1. layered hexagonal (held flat) Al0.67Sc0.33N with compensating vacancies on 2.08% of the cation sites and compensating vacancies on 2.08% of the N sites, unstressed, disorder represented by a single Al31Sc16N47 quasirandom cell: HSE06 on r2SCAN+rVV10 geometries (remark: this method missed its lab check) calculated VBM–CBM gap (counting any defect levels) 2.03 eV
2. aqueous conversion of [WO(HO2)(H2O2)(O2)(OH)] (roughly pentagonal bipyramidal, singlet, ligand bound by 3 O and 2 OH, protonated at O and coordinated O ×2) to [WO(H2O2)(O2)2(H2O)] (pentagonal bipyramidal, singlet, ligand bound by 4 O and 1 OH, protonated at O and coordinated O), balanced by liquid water; ligand, in any protonation state: peroxide: ωB97M-V/SMD//B3LYP-D4 with no outer waters (remark: not checked against measurements) ΔG⦵ at 25 °C 5.4 kJ mol⁻¹
3. SiHCl2* → SiHCl* + Cl* on the Si-terminated Mo3Si(110) surface: RPBE//rev-vdW-DF2 (remark: not checked against measurements) surface reaction energy ΔE, each adsorbate in its own cell 0.07 eV
4. capture of a free electron by vapor-phase Mg(O2CH)2 with dissociation to Mg(O2CH)⁻ + O2CH: B2GP-PLYP-D3(BJ)//ωB97X-D3(BJ) (remark: not checked against measurements) minimum energy thermochemically required for the reaction at 0 K 4.80 eV
5. amorphous InGaZnO4 of low density (5.24 g/cm³), Ga atom (bonded to 4 O; 3.10 Å from the defect) at interstitial H (charge -1; as a hydroxyl; nearest metals Ga at 2.4 Å, Zn at 2.5 Å, Ga at 3.1 Å, Ga at 3.6 Å and Zn at 3.6 Å): HSE06 on r2SCAN geometries (remark: such values missed their lab check; a learned potential made the glass; it may ionize in a larger cell; metals trap two of the electrons, and in HSE06 such forms are almost never as stable as charge +1; includes a lasting rearrangement of the glass) ⁷¹Ga quadrupolar coupling constant C_Q -15.3 MHz
6. L12 scandium trialuminide, rhenium substituting for scandium: RPBE (remark: not checked against measurements) diagonal component of the isotropic elastic dipole tensor, P11 = P22 = P33 (positive for lattice expansion) -5.9 eV
7. monoclinic (P21/c) Hf0.5Zr0.5O2 with Ca on 3.12% of the cation sites, compensating vacancies on 1.56% of the O sites and uncompensated vacancies on 3.12% of the O sites, stress-free, one quasi-random Zr16Hf15CaO61 cell: r2SCAN+rVV10 (remark: not checked against measurements) min(apc, bpc, cpc) 5.112 Å, intermediate edge length of the pseudocubic cell 5.198 Å, long-axis lattice parameter of the pseudocubic cell 5.292 Å
8. monoclinic P21/c HfO2 with 6.25% cation-site Sr doping and 3.12% of O sites vacant for charge compensation, unstressed, disorder represented by a single Hf30Sr2O62 quasirandom cell: r2SCAN+rVV10 average Bader charge of Sr 1.59 e, average Bader charge of Hf 2.71 e, average Bader charge of O -1.36 e
9. yttrium cobalt boride YCo2B2 [I4/mmm]: r2SCAN + Boltzmann transport (remark: this method missed its lab check) ρa(295 K), phonon-limited 14.5 micro-ohm cm, c-axis phonon-limited resistivity at 295 K 9.33 micro-ohm cm, average electrical resistivity over crystal directions at 295 K, phonon scattering only 12.3 micro-ohm cm
10. monoclinic HfO2 [P21/c], interstitial B, charge +3, C1 symmetry, local vibrational mode: the 2nd highest of 3: PBEsol at r2SCAN's lattice (remark: its lab check passed, but had no case like this; the structure may be metastable in r2SCAN) harmonic frequency ω 983 cm^-1
11. CH3NC(CH3)NCH2* + O* -> CH3NC(CH3)NCH* + OH* on Ni (111): rev-vdW-DF2 (remark: this method missed its lab check) E_act vs. separately adsorbed reactants 1.24 eV
12. β-Si3N4(0001) with 6.0 NH2 and 6.0 NH per nm², reaction N-SiH3* + NH3 → N-SiH2(NH2)* + H2 (co-reactant's ligand exchange; following N-H* + SiH3(NiPr2) → N-SiH3* + HNiPr2; the grafted Si is bonded to one NH of the surface), 1.50 nm² cell: transition-state theory on ωB97M-V//r2SCAN+rVV10 (remark: r2SCAN+rVV10 missed its lab check on barriers) log10 of the rate constant in s⁻¹ from the adsorbed state at 300 °C -3.2, log10 of the rate constant in s⁻¹ from the adsorbed state at 400 °C -1.3
13. CH3CH2OH* + Cl* -> CH3CH2O* + HCl* on Cu (111): harmonic transition-state theory on optB88-vdW//rev-vdW-DF2 (remark: the same calculation in rev-vdW-DF2 missed its lab check on barriers; a lower minimum lies just before the saddle) log10 of the forward rate constant in s⁻¹ at 200 °C, per site at unit coverages 2.7, log10 of the forward rate constant in s⁻¹ at 300 °C, per site at unit coverages 4.5, log10 of the forward rate constant in s⁻¹ at 400 °C, per site at unit coverages 5.7
14. wurtzite gallium nitride [P6_3mc], potassium substituting for gallium, net magnetization 0 μB (q = +2), 1 μB (q = +1): DD-r2SCAN (remark: the spin is unsure; may be a broken-symmetry spin state) mass-weighted displacement ΔQ between charge states +2 and +1 2.34 amu^½ Å, largest atomic displacement between the +2 and +1 charge states 0.19 Å
15. 4H-SiC [P63mc], Si on C's site, on the quasi-cubic site of C, net spin 1 μB at charge +1 and 0 μB at charge 0: HISS (remark: such values missed their lab check) relaxation energy in charge state +1, from the equilibrium geometry of charge state 0 0.39 eV, S (q = +1, from the q = 0 geometry) 5.3, 1D effective phonon energy ħΩ, charge +1, +1/0 CCD 65 meV, relaxation energy in charge state 0, from the equilibrium geometry of charge state +1 0.46 eV, S (q = 0, from the q = +1 geometry) 5.7, 1D effective phonon energy ħΩ, charge 0, +1/0 CCD 74 meV
16. reaction CHClI2(g) → CHI2(g) + Cl(g): CCSD(T)//ωB97X-D3(BJ) (remark: not checked against measurements) ΔE_diss(0 K) 3.06 eV